{"formula": "TiSi in contact with AlGaSb2(110)", "xc": "r2SCAN", "specific interface energy γ_i [J/m^2]": 0.985}
{"formula": "cubic Si(111) covered by tetragonal CsN3(100)", "xc": "r2SCAN+rVV10", "shortest distance across the interface [angstrom]": 1.87}